DFT results

amorphous InGaZnO4 bearing 6.9 OH groups per square nanometer, surface Ga atom (bonded to 4 O; 1.6 Å below the adsorbate-free surface's top heavy atom) beside the adsorbed product of the step O-H* + O-GaMe2* → (O)2GaMe* + CH4 (earlier: GaMe3 binds at O-H and loses Me as CH4), surface coverage 0.86 nm⁻² by PBEsol ΔSCF on r2SCAN+rVV10 geometries (remark: its lab check passed, but had no case like this; one small patch, and a learned potential made the glass; the surface is metastable, as it has a lower form; its calibration, in a metal, may not carry over; the product may have lower forms) → Ga 2p3/2 BE (vs. E_vac of the adsorbate-free surface, one-point calibration to experiment) 1121.77 eV
pristine β-Ga2O3(010), surface Ga atom (bonded to 3 O, and to N of the adsorbate; 0.1 Å below the adsorbate-free surface's top heavy atom) beside the adsorbed product of the step SiMe3(NMe2) → SiMe3* + NMe2*, surface coverage 0.73 nm⁻² by r2SCAN ΔSCF on r2SCAN+rVV10 geometries (remark: its lab check passed, but had no case like this; the surface is metastable, as it has a lower form; its calibration, in a metal, may not carry over; the product may have lower forms) → Ga 2p3/2 BE (vs. E_vac of the adsorbate-free surface, one-point calibration to experiment) 1122.85 eV